Simulation summary

AlN(10-10) with coadsorbed NH2 and H, one on each first-layer Al and N atom, respectively, C atom (in C2H5Al; bonded to 3 H and C) of the adsorbed product of the step N-H* + N-AlEt2* → (N)2AlEt* + C2H6 (earlier: AlEt3 monomer binds at N-H and loses Et as C2H6), coverage = 1.08/nm2; HSE06 ΔSCF on r2SCAN+rVV10 geometries (remark: its lab check passed, but had no case like this; the product may have lower forms); binding energy Eb of the carbon 1s level with respect to the vacuum level of the surface without adsorbates (calibrated to one measured line): 289.12 eV
attack of aqueous F⁻, accompanied by NH4⁺, that breaks the Si–Si bond of the Si cluster model Si(SiH3)2(OH)-SiH3, extra explicit H2O: 3, etchant: 1 mol/L, preassociated, mechanism: associative; B3LYP-D4/C-PCM (remark: this method missed its lab check); rise in G at 25 °C evaluated between the same two points as the ωB97M-V barrier: 81.9 kJ mol⁻¹
cobalt at the Σ7 (0001) twist grain boundary in hexagonal close-packed ruthenium, area per solute atom of 1.33 nm²; r2SCAN (remark: this method missed its lab check); minimum segregation energy over all sites, relative to a substitutional site in bulk Ru (negative if bound): -0.33 eV
the gas-phase dissociative electron attachment e⁻ + TiHCl2 → TiHCl + Cl⁻; r2SCAN-D4//ωB97X-D3(BJ) (remark: not checked against measurements); thermochemical threshold at 0 K: 1.23 eV
In/Nb co-doped tetragonal Hf0.5Zr0.5O2 (P42/nmc) with 12.5% In and 12.5% Nb on the cation sites, relaxed lattice parameters and positions (zero stress), one Hf12Zr12In4Nb4O64 SQS, no configurational averaging; HSE06 (remark: not checked against measurements; the tetragonal cell is distorted, and is tetragonal only on average); smallest pseudocubic lattice constant: 5.064 Å; median of the three pseudocubic lattice parameters: 5.076 Å; longest edge of the pseudocubic cell: 5.277 Å
amorphous SiO2 with one OH group to six Si (modelled as Si36O75H6), one CH4 molecule, at one cell's bottleneck, in a ring of 12 Si and 12 O atoms, centred 2.35 Å from the nearest atom of the undisturbed glass, closest contact H to O 2.11 Å, at the transition state; r2SCAN+rVV10 (remark: the glass is a bond-switching model); atoms-in-molecules (AIM) net molecular charge: 0.00 e; max. bond length (molecule): 1.089 Å; max. atomic displ. (host atoms): 0.97 Å; distortion energy of the glass matrix: 0.40 eV
gas-phase reaction NbBr5 → NbBr4 + Br; a collision-limit estimate on ωB97M-V//PBE0-D3(BJ) (remark: not checked against measurements; unsure, as CCSD(T) disagrees); log10(k∞,max/s⁻¹) at 200 °C: -2.8; log10(k∞,max/s⁻¹) at 300 °C: 0.6; log10(k∞,max/s⁻¹) at 400 °C: 3.0
phosphosilicate glass with one P to eight Si (modelled as Si32P4O74), reaction Si-O + H2O → Si-OH + H-O of one molecule with one Si-O bond, at one 1.63 Å bond picked for a low transition state, with the attacked Si bonded to 4 O, and the leaving O to 2 Si at an angle of 126° to the bond; transition-state theory on r2SCAN+rVV10 (remark: not checked against measurements; the glass is a bond-switching model; no tunnelling or back reaction); log10 of the frequency factor in s⁻¹ at 25 °C, zero-point term included: 11.8; log10 rate coefficient (s⁻¹, molecule already at the bond, 400 °C): 5.5; log10 per-bond rate (s⁻¹, equilibrated with 1 bar of gas, 400 °C): 2.6; log10 of the frequency factor in s⁻¹ at 400 °C, zero-point term included: 10.8; log10 rate coefficient (s⁻¹, molecule already at the bond, 900 °C): 7.4; log10 per-bond rate (s⁻¹, equilibrated with 1 bar of gas, 900 °C): 3.7
NiAl (Pm-3m), Ag on Al's site; r2SCAN (remark: not checked against measurements); defect formation energy relative to the lowest-energy Ag site at the Ni-rich limit where a native defect becomes spontaneous: 0.00 eV; defect formation energy relative to the lowest-energy Ag site at the Al-rich limit where a native defect becomes spontaneous: 0.92 eV; formation energy relative to the most stable Ag site, at the midpoint of the chemical potential range: 0.00 eV
reaction Ta((CH3)3CN)(N(CH3)2)3(NH3)* → Ta((CH3)3CN)(N(CH3)2)3* + NH3* on N-terminated ε-TaN(10-11); harmonic transition-state theory on r2SCAN+rVV10//rev-vdW-DF2 (remark: the same calculation in rev-vdW-DF2 missed its lab check on barriers); decadic logarithm of the forward rate coefficient in s⁻¹ at 200 °C: 10.2; decadic logarithm of the forward rate coefficient in s⁻¹ at 300 °C: 10.8; decadic logarithm of the forward rate coefficient in s⁻¹ at 400 °C: 11.2; base-10 logarithm of the per-site reverse rate constant in s⁻¹ at 300 °C and unit coverages: -4.8
zincblende SiGe, point defect Cu_Si, an ordered alloy, charge 0, spin 1/2, about Cs symmetry, nucleus: Si with 4 Ge at 2.40 to 2.41 Å, 2.4 Å from the atom with the most spin; DD-PBE0 on HSE06 geometries (remark: not the lowest state that a search found; not HSE06's ground state; probably depends on the cell's size; a mean over unlike nuclei or directions; sensitive to the k-mesh; the isotropic part lacks core polarization); ²⁹Si isotropic hyperfine coupling constant: -8.73 MHz; A_dip(²⁹Si) (A∥ = A_iso + 2A_dip): -3.77 MHz
Al-doped monoclinic ZrO2 (P21/c) with 6.25% of cation sites doped, charge-compensating O vacancies on 1.56% of O sites and uncompensated O vacancies on a further 3.12%, relaxed lattice parameters and positions (zero stress), one Zr30Al2O61 SQS, no configurational averaging; HSE06 (remark: not checked against measurements); mean strain-clamped static permittivity, electronic plus ionic: 18.6; average ion-clamped dielectric constant ε∞: 4.80; smallest eigenvalue of the static εr tensor at zero strain change: 15.7; intermediate principal component of the static permittivity tensor (clamped): 19.1; largest principal static dielectric constant at fixed strain: 21.0